DFT results

| compound | case | theory | remark | calculated average energy of the Sb p in-gap band measured from the valence-band maximum [eV] | calculated Sb-p impurity band bottom relative to EV [eV] | calculated upper edge of the Sb-p gap band vs. VBM [eV] | occupation of the in-gap Sb p state [%] | share on Sb of the Sb p level in the gap [%] |
|---|---|---|---|---|---|---|---|---|
| 4H-SiC (space group P6₃mc) with 0.781% of the C atoms replaced by Sb (3.8×10²⁰ cm⁻³) | charge-neutral periodic doping, hexagonal site bonded to 4 silicon atoms, cell fixed to the undoped r2SCAN lattice, dopant site symmetry 3m, no spin-orbit interaction | TASK on r2SCAN geometries | not checked against measurements; another form is close in energy, and other methods may prefer it; the valence band edge is ill-defined | 0.12 | -0.18 | 0.32 | 100 | 27 |